First-principles data

vdW-DF-C09 predicts that A15 Mo3Al [Pm-3n] has an electronic DOS in a window of about ±0.4 eV centered on the Fermi energy of 0.429 states/eV per atom.

PBE+D3(BJ) predicts that a sheet of Sn4Se3STe4 has a vacuum work function of 5.14 eV.